Calculated properties

| Formula | experimental value | Theory | Calculated band gap [eV] |
|---|---|---|---|
| chalcopyrite copper aluminum disulfide | band gap 3.49 eV (chalcopyrite, 300 K, direct, electroreflectance) | DFT-HSE06 | 3.18 |
| rhombohedral perovskite LaCuO3 | - | PBEsol+DMFT | 0.00 |